Q: What does r2SCAN+U give for MnAmSbO6 (P-31c)?
A: The effective density of valence states at 300 K is 4.6e+20 per cm³, the distance to the next valence band of its spin is 0.01 eV and the distance to the valence top of the other spin is 2.24 eV.

Task: estimate the DFT (r2SCAN) result for tetragonal Rh4IrZn5 (P4/mmm).
Answer: states at Fermi level with spin-orbit coupling 0.57 per eV per atom and cohesive energy with spin-orbit coupling 3.86 eV/atom

Q: What does r2SCAN+rVV10 give for trigonal CsInGa2Cl8 (P-3)?
A: The mean Bader basin volume (Cs) is 38.2 Å³, the mean Bader basin volume (In) is 32.6 Å³, the mean Bader basin volume (Ga) is 10.9 Å³ and the mean Bader basin volume (Cl) is 33.1 Å³.

Q: What does r2SCAN shifted to the HSE06 gap give for orthorhombic LiBaAgS2 (Cmme)?
A: The refractive index at long wavelengths is 2.35, the electronic permittivity is 5.54, the refractive index at 589 nm is 2.52, the birefringence at long wavelengths is 0.034, the birefringence at 589 nm is 0.054 and the onset of direct absorption at 1 per μm is 2.46 eV.

Task: estimate the DFT (r2SCAN) result for Mg3MoO6 (R3).
Answer: mean electron effective mass 3.00 m_e

Task: estimate the DFT (r2SCAN) result for PtSnSb (P2/m).
Answer: reflectance (450 nm) 55 %, reflectance (550 nm) 52 %, reflectance (633 nm) 49 % and reflectance (650 nm) 49 %

Task: estimate the DFT (r2SCAN) result for cubic Pd6ScO8 (Fm-3m).
Answer: wavelength (dip in reflectance) 460 nm and reflectance (dip in reflectance) 29 %

Q: What does r2SCAN with spin–orbit coupling give for Rb5LaMo4O16 (P2/m)?
A: The valence spin splitting is 0.00 meV, the valence spin splitting coefficient α is 0.00 eV Å, the conduction spin splitting is 0.00 meV and the conduction spin splitting coefficient α is 0.00 eV Å.

Task: estimate the DFT (r2SCAN) result for tetragonal Y2ScZn3 (P4/mmm).
Answer: electrons per atom (filled shells, Y 4d) 2.5, band centre from the Fermi level (filled shells, Y 4d) -1.76 eV, electrons per atom (filled shells, Sc 3d) 2.1, band centre from the Fermi level (filled shells, Sc 3d) -1.50 eV, electrons per atom (filled shells, Zn 3d) 9.9 and band centre from the Fermi level (filled shells, Zn 3d) -7.20 eV

Q: What does DFT (r2SCAN) give for orthorhombic Rh6CuIn5 (Cmmm)?
A: The states at the Fermi level per eV per atom of its element (Rh 4d) is 0.27, the states at the Fermi level per eV per atom of its element (Cu 3d) is 0.17, the states at the Fermi level per eV per atom of its element (In 5s) is 0.011 and the states at the Fermi level per eV per atom of its element (In 5p) is 0.097.

Q: What does r2SCAN+U give for orthorhombic V2O3F (Amm2)?
A: The effective density of valence states at 300 K is 5.5e+19 per cm³, the distance to the next valence band of its spin is 0.02 eV and the distance to the valence top of the other spin is 1.84 eV.

Q: What does DFT (r2SCAN) give for rhombohedral CaBi2InO6 (R3)?
A: The nearest neighbours (In–O) is 2.14 Å, the nearest neighbours (Bi–O) is 2.27 Å and the nearest neighbours (Ca–O) is 2.31 Å.

Task: estimate the DFT (r2SCAN) result for ScNbFe2 (P4/mmm).
Answer: mean Bader basin volume (Sc) 10.8 Å³, mean Bader basin volume (Nb) 14.5 Å³ and mean Bader basin volume (Fe) 17.2 Å³

Task: estimate the DFT (r2SCAN) result for hexagonal Sc3NiCu2Al3 (P-62m).
Answer: electrons per atom (filled shells, Al 3p) 2.6 and band centre from the Fermi level (filled shells, Al 3p) -2.70 eV

Q: What does r2SCAN+U give for KNaFeO3 (C2/c)?
A: The mean Bader charge (K) is 0.83 e, the mean Bader charge (Na) is 0.87 e, the mean Bader charge (Fe) is 1.85 e and the mean Bader charge (O) is -1.18 e.

Q: What does r2SCAN+U give for monoclinic Ni2PdF8 (C2/m)?
A: The elastic constant (C46) is -4.6 GPa.